Simulation summary

Crystal, Symmetry, Case, experiment, Method, Remark, Result
Mg₂BaGe₂, "I4/mmm, #139", -, "a = 4.67, c = 11.33 Å (ThCr2Si2 type)", r2SCAN meta-GGA, -, calculated density 4.446 g/cm³; mean nearest-neighbor separation 2.881 Å; cell parameter a 4.665 Å; lattice parameter c 11.37 Å; mean Ge-site bond distance (CN = 5) 2.756 Å
BeBa₂N₂, "I4/mmm, #139", -, -, DFT (PBEsol), without LO-TO splitting, highest-frequency Γ mode without LO–TO splitting 1179 cm^-1
AuPdCa₂P₂, "P-6m2, #187", -, -, vdW-DF-cx, -, DOS near EF (about ±0.2 eV) 0.306 states/eV per atom
tetragonal zircon BiVO4, I41/amd, -0.8% uniaxial strain along [100], -, HSE06 hybrid DFT, -, calculated min. direct gap 3.836 eV; energy relative to the unstrained structure 0.503 meV/atom; uniaxial stress σ (positive in tension) -1.407 GPa
In₂ZnLa₃, "P4/mmm, #123", ε_biax = +0.75% in the (001) plane, -, r²SCAN+SOC, -, volume 29.6 Å3/atom
SnPd₂Mg, "Fm-3m, #225", -, -, PET-MAD-S 1.6 (machine-learned potential), -, volume 16.8 Å3/atom
CdScCsBr₆, "P312, #149", cell parameters taken from CsScCdCl₆, -, r2SCAN meta-GGA, -, minimum optical phonon frequency ω_min at the Γ point (imaginary modes negative) 28.19 cm^-1; mean electronic dielectric constant ε∞ 3.289; orientationally averaged refractive index in the long-wavelength limit 1.813; optical anisotropy Δn (ne − no) -0.120
Sr6Sb2AsBr3, C2/m, -, -, PET-OMat-S+D3(BJ) (machine-learned potential), -, incompressibility 25 GPa
GaAlIn₂B₂N₆, "P1, #1", -, -, MACE-MPA-0 (machine-learned potential), -, volume 11.3 Å3/atom
InScN₂, "Pmmn, #59", uniaxial strain ε = -2% along [001], -, PET-OMAD-S (machine-learned potential), -, volume 11.7 Å3/atom
SnGeSi, C2/m, -0.8% biaxial strain in the (100) plane, -, r2SCAN meta-GGA, -, cell parameter a 13.78 Å; unit-cell parameter b 4.113 Å; lattice parameter c 5.865 Å; calculated density 4.829 g/cm³; mean nearest-neighbor separation 2.466 Å; min. Sn–1NN distance 2.600 Å
RhCaAs, "P-6m2, #187", -, -, DFT (PBEsol), -, volume 20.4 Å3/atom
CuPdLa₂, "Amm2, #38", -, -, DFT-LDA, -, DOS near EF (about ±0.2 eV) 1.031 states/eV per atom; mean Fermi speed 2.999 10⁵ m/s
AlIn₂ScN₄, "R3m, #160", -, -, DFT (PBEsol), -, cell parameter a 3.159 Å; lattice parameter c 30.88 Å; calculated density 6.675 g/cm³; mean nearest-neighbor separation 2.208 Å; min. Sc–1NN distance 2.214 Å; first-shell Sc bond distance (max.) 2.228 Å
SnCdS₂, "R-3m, #166", cell parameters taken from PbSnS₂, -, HISS, -, calculated band gap 1.19 eV
calcium zinc oxysulfide, "P3m1, #156", -, -, r²SCAN+D3(BJ)-ATM, -, volume 17.0 Å3/atom
Al₅P₄Sb, "I-4, #82", -, -, BEEF-vdW, -, directionally averaged hole effective mass (harmonic mean) 0.355 m_e
Zn₂Cu₂La, "I4/mmm, #139", ε_biax = +2% in the (110) plane, -, AM05, -, volume 17.8 Å3/atom
scheelite-type scandium orthovanadate, "I4₁/a, #88", ε_biax = +0.75% in the (001) plane, -, DFT (PBEsol), -, energy relative to the unstrained structure 1.201 meV/atom; average of the two in-plane principal stresses (tension taken as positive) 2.462 GPa
Zn₃HgMg₂Se₆, "P3m1, #156", -, -, PET-OMat-S (machine-learned potential), -, incompressibility 48 GPa
Al₃Ag, "Cmcm, #63", -, -, DFT (PBEsol), without LO-TO splitting, highest-frequency Γ mode without LO–TO splitting 308 cm^-1
NbWMo4, Cmm2, -, -, DFT (PBEsol), -, ρ(300 K) 5.9 μΩ·cm
RhNaK₂F₆, "Fm-3m, #225", -, -, LDA (VWN), -, calculated band gap 1.87 eV
CsRbO, F-43m, -, -, DFT-LDA, -, volume 25.3 Å3/atom
ZnNiRuSc, "Pmmm, #47", -, -, DFT (PBEsol), -, incompressibility 161 GPa
LiGeN, "P6₃mc, #186", -, -, DFT (PBEsol), -, calculated band gap 1.46 eV
Sn₅GeSi₄C₂, "Cm, #8", ε_biax = +1% in the (001) plane, -, HSE06 hybrid DFT, -, energy relative to the unstrained structure 2.608 meV/atom; average of the two in-plane principal stresses (tension taken as positive) 1.897 GPa
TiSiO4, Cmmm, -, -, vdW-DF3-opt1, -, volume 9.2 Å3/atom
AlPdMo₃Ti₃, "R3, #146", -, -, DFT (PBEsol), -, heat of formation -0.27 eV per atom
CoIrZrMg, "F-43m, #216", -, -, TPSS, doubtful: it includes the strain energy of another functional's geometry, heat of formation -0.46 eV per atom
Zn₂Mg₂SeTe₃, "P-4m2, #115", -, -, OFR2, -, calculated band gap 1.94 eV
RuMo3CN, Imm2, -, -, r2SCAN meta-GGA, -, DOS near EF (about ±0.2 eV) 0.474 states/eV per atom; ħω_p (directional average) 3.418 eV; orientation-averaged ρλ product 15.89 10⁻¹⁶ Ω m²